Within r2SCAN+rVV10, CuAlSnSe4 (I-4) is found to have a formation energy of -0.60 eV/atom.

tetragonal RbCrF$_4$ (rubidium chromium fluoride) (P4/mbm, tetragonal) was studied in r2SCAN+U, where its formation energy equals -3.11 eV/atom.

triclinic MoO(OH)$_3$ (P1, triclinic) was studied in r2SCAN+U+rVV10, where its formation energy equals -1.36 eV/atom.

tetragonal Pa$_2$CdAs$_4$ (protactinium cadmium arsenide) (I$\bar{4}$2d, tetragonal) was studied in r2SCAN+rVV10, where its formation energy equals -0.77 eV/atom.

monoclinic Be$_5$(P$_2$O$_7$)F$_6$ (C2, monoclinic) was studied in PBE, where its formation energy equals -2.68 eV/atom.

Within r2SCAN, cubic RbAu$_4$Pb intermetallic (F$\bar{4}$3m, cubic) is found to have a formation energy of -0.07 eV/atom.

NaMnF3 (Pm-3m) was studied in r2SCAN+U, where its formation energy equals -2.86 eV/atom.

Within r2SCAN, hexagonal Nb$_5$Ge$_3$B (P6$_3$/mcm, hexagonal) is found to have a formation energy of -0.63 eV/atom.

rhombohedral Yb$_2$InTaO$_6$ (ytterbium indium tantalum oxide) (R3, rhombohedral) was studied in r2SCAN+U, where its formation energy equals -3.00 eV/atom.

Within PBE, tetragonal BaOs$_2$P$_2$ (barium osmium phosphide) (I4/mmm, tetragonal) is found to have a formation energy of -0.69 eV/atom.

rhombohedral NiO$_2$ (nickel oxide) (R$\bar{3}$m, rhombohedral) was studied in r2SCAN+rVV10, where its formation energy equals -0.93 eV/atom.

high-temperature V$_3$O$_5$ was studied in r2SCAN+U, where its formation energy equals -2.50 eV/atom. Measurements on V3O5 (P2/c) find a formation enthalpy of -462 kcal/mol (298 K).

Within PBE, Ag2O (I41/amd) is found to have a formation energy of 0.04 eV/atom. Experiment gives Ag2O (cubic, Pn-3m) a formation enthalpy of -31 kJ/mol, or -0.107 eV/atom (298 K).

Within HSEsol, monoclinic Li$_4$Sr$_3$Ge$_2$N$_6$ (C2/m, monoclinic) is found to have a formation energy of -0.66 eV/atom.

trigonal La$_3$YO$_6$ (lanthanum yttrium oxide) (P3m1, trigonal) was studied in r2SCAN, where its formation energy equals -3.71 eV/atom.

Within HSE06, monoclinic BaSeO$_3$ (P2$_1$/m, monoclinic) is found to have a formation energy of -1.94 eV/atom. When BaSeO3 (P21/m) is measured, the formation enthalpy is -249.31 kcal/mol (298 K, reaction calorimetry).

Ag3SbTe3 (R-3) was studied in r2SCAN+rVV10, where its formation energy equals -0.06 eV/atom.

orthorhombic Er$_4$Y$_3$Ir$_2$Po$_2$ (Imm2, orthorhombic) was studied in r2SCAN, where its formation energy equals -0.93 eV/atom.

Within r2SCAN, orthorhombic ordered La$_2$Sn$_{4.5}$Ge$_{0.5}$ (Amm2, orthorhombic) is found to have a formation energy of -0.62 eV/atom.

tetragonal BeNiMnO$_4$ (beryllium nickel manganese oxide) (P4$_1$22, tetragonal) was studied in r2SCAN+U, where its formation energy equals -1.97 eV/atom.

Within r2SCAN+U, RbFe2OF5 (Imma) is found to have a formation energy of -2.53 eV/atom.

triclinic Nb$_9$O$_{18}$I$_{10}$ (P$\bar{1}$, triclinic) was studied in r2SCAN+rVV10, where its formation energy equals -2.16 eV/atom.

monoclinic Lu$_2$Zr$_3$O$_9$ (lutetium zirconium oxide) (C2, monoclinic) was studied in r2SCAN, where its formation energy equals -3.77 eV/atom.

Y2CoAu (Fm-3m) was studied in PBE, where its formation energy equals -0.45 eV/atom.

Within r2SCAN+rVV10, monoclinic Pd$_3$SeS$_5$ (P2$_1$, monoclinic) is found to have a formation energy of -0.33 eV/atom.

Within r2SCAN+rVV10, orthorhombic RbCdAs (rubidium cadmium arsenide) (Pnma, orthorhombic) is found to have a formation energy of -0.50 eV/atom.

LuAcCl6 (C2) was studied in r2SCAN+rVV10, where its formation energy equals -2.68 eV/atom.

Within r2SCAN+U+rVV10, monoclinic Cs$_2$CrTiCl$_6$ (cesium chromium titanium chloride) (C2/m, monoclinic) is found to have a formation energy of -1.96 eV/atom.

Within r2SCAN, monoclinic LaMn$_{12}$B$_6$ (lanthanum manganese boride) (C2/m, monoclinic) (spin polarisation off) is found to have a formation energy of 0.04 eV/atom.

rhombohedral Cs$_3$PtI (cesium platinum iodide) (R3c, rhombohedral) was studied in r2SCAN+rVV10, where its formation energy equals -0.69 eV/atom.

Within r2SCAN, tetragonal Sm$_2$ZnSb$_4$ (samarium zinc antimonide) (P$\bar{4}$m2, tetragonal) is found to have a formation energy of -0.84 eV/atom.

CuMnBr4 (P2/m) was studied in r2SCAN+U+rVV10, where its formation energy equals -0.78 eV/atom.